DFT results

| compound | system | functional | isotropic part of the nitrogen-14 hyperfine tensor [MHz] | nitrogen-14 anisotropic hyperfine parameter (A∥ − a)/2 [MHz] | e²Qq/h (¹⁴N) [MHz] | net spin within the atom's Voronoi cell [electrons] |
|---|---|---|---|---|---|---|
| w-aluminum nitride | complex formed by a Li substitutional on Al and a Si substitutional on Al, charge 0, spin 1/2, about C1 symmetry, nucleus: N with 3 Al at 1.88 to 1.89 Å and 1 Li at 2.36 Å, with the most spin | PBEsol on HSE06 geometries | 14.0 | 25.3 | 3.78 | 0.545 |